Calculated properties

CuF (space group Cmcm); DFT-r2SCAN; theoretical band gap Eg 0.63 eV
In₃B₄ (space group P-1, #2); DFT-r2SCAN; net spin moment 0.00 Bohr magnetons per atom
Zn₂AuInO₄ (space group R3m, #160); DFT-r2SCAN (remark: the crystal is unstable); decomposition energy for Zn(s) release 2.83 eV per Zn atom
Ga₂HfO₃ (space group P2₁/c, #14); DFT-r2SCAN; volume per atom 14.6 A^3/atom